{"compound": "barium hafnium sulfide(11-20) surface", "space_group": "#156", "system": "t_film = 4.4 Å", "method": "DFT-PBEsol", "average nearest-neighbor distance [Å]": 2.478, "extent of the slab's atomic coordinates along the surface normal [Å]": 4.885, "shortest interatomic distance d_min [Å]": 2.288}
{"compound": "scandium aluminate(11-20) surface", "space_group": "#161", "system": "t_film = 10.2 Å", "method": "DFT-PBE", "average nearest-neighbor distance [Å]": 1.899, "extent of the slab's atomic coordinates along the surface normal [Å]": 9.306, "shortest interatomic distance d_min [Å]": 1.810}
{"compound": "PdSeS(010) surface", "space_group": "#14", "system": "t_film = 5.8 Å", "method": "DFT-PBEsol", "average nearest-neighbor distance [Å]": 2.264, "extent of the slab's atomic coordinates along the surface normal [Å]": 4.843, "shortest interatomic distance d_min [Å]": 2.127}
{"compound": "InGaAsBi", "space_group": "R3m", "system": "(11-20) surface, 4.4 Å film", "method": "DFT-PBEsol", "average nearest-neighbor distance [Å]": 2.537, "extent of the slab's atomic coordinates along the surface normal [Å]": 3.021, "shortest interatomic distance d_min [Å]": 2.428}
{"compound": "Ti2NbN3 (titanium niobium nitride)", "space_group": "#139", "system": "(001) slab, t_film = 19.2 Å", "method": "DFT-PBEsol", "average nearest-neighbor distance [Å]": 2.082, "extent of the slab's atomic coordinates along the surface normal [Å]": 17.23, "shortest interatomic distance d_min [Å]": 2.020}
{"compound": "In4NP3(11-20) surface", "space_group": "#160", "system": "t_film = 4.1 Å", "method": "DFT-PBE", "average nearest-neighbor distance [Å]": 2.352, "extent of the slab's atomic coordinates along the surface normal [Å]": 2.807, "shortest interatomic distance d_min [Å]": 2.081}
{"compound": "delafossite InCuO2(10-10) surface", "space_group": "#166", "system": "t_film = 4.8 Å", "method": "DFT-PBE", "average nearest-neighbor distance [Å]": 1.897, "extent of the slab's atomic coordinates along the surface normal [Å]": 4.290, "shortest interatomic distance d_min [Å]": 1.739}
{"compound": "PbSrNb2O6", "space_group": "I-42m", "system": "(100) surface, 8.6 Å film", "method": "DFT-PBE", "average nearest-neighbor distance [Å]": 2.080, "extent of the slab's atomic coordinates along the surface normal [Å]": 8.576, "shortest interatomic distance d_min [Å]": 1.849}